Calculated properties

Crystal; Symmetry; Theory; Result
LiMgPd2; P4/mmm, #123; DFT-r2SCAN; "calculated density 7.09 g/cc; formation energy with respect to competing phases 6 meV atom⁻¹; cohesive energy per atom 3.46 eV atom⁻¹; total DOS at the Fermi energy 0.18 per eV per atom"
GePSe; C2; r2SCAN+rVV10; "calculated density 4.03 g/cc; formation energy with respect to competing phases 6 meV atom⁻¹; cohesive energy per atom 3.60 eV atom⁻¹"
Ir2PtBe; P4mm, #99; DFT-r2SCAN; "calculated density 19.09 g/cc; formation energy with respect to competing phases 150 meV atom⁻¹; cohesive energy per atom 6.19 eV atom⁻¹; total DOS at the Fermi energy 0.94 per eV per atom"
Bi2SeBr; R-3m; r2SCAN+rVV10; "calculated density 7.22 g/cc; formation energy with respect to competing phases 26 meV atom⁻¹; cohesive energy per atom 2.77 eV atom⁻¹; total DOS at the Fermi energy 0.09 per eV per atom"
NOClF4; I4/m, #87; r2SCAN+D4; "calculated density 2.41 g/cc; formation energy with respect to competing phases 5 meV atom⁻¹"
ThNBr (thorium nitride bromide); P4/nmm, #129; rev-vdW-DF2; "calculated density 8.55 g/cc; formation energy with respect to competing phases -309 meV atom⁻¹"
Li2HgSn; F-43m, #216; DFT-r2SCAN; "calculated density 7.16 g/cc; formation energy with respect to competing phases 8 meV atom⁻¹; cohesive energy per atom 2.07 eV atom⁻¹; total DOS at the Fermi energy 0.07 per eV per atom"
LiMgNiIn; F-43m, #216; DFT-r2SCAN; "calculated density 5.47 g/cc; formation energy with respect to competing phases -4 meV atom⁻¹; cohesive energy per atom 2.85 eV atom⁻¹; total DOS at the Fermi energy 0.39 per eV per atom"